Task: estimate the r²SCAN result for RbReO4 (space group I4_1/amd, tetragonal).
Answer: ΔHf -2.02 eV atom⁻¹
In the lab, RbReO4 (I41/a) shows a formation enthalpy of -1102.9 kJ/mol (298 K).

Q: What does r²SCAN+rVV10 give for InCl (space group P4/nmm, tetragonal)?
A: The ΔHf is -0.98 eV atom⁻¹.
When InCl (cubic, P213) is measured, the formation enthalpy is -186 kJ/mol.

Q: What does r²SCAN+U+rVV10 give for MgMn3AsCl5 (space group P2_1/m, monoclinic)?
A: The ΔHf is -1.40 eV atom⁻¹.

Q: What does r²SCAN+rVV10 give for Lu2OCl (space group P-3m1, trigonal)?
A: The ΔHf is -2.35 eV atom⁻¹.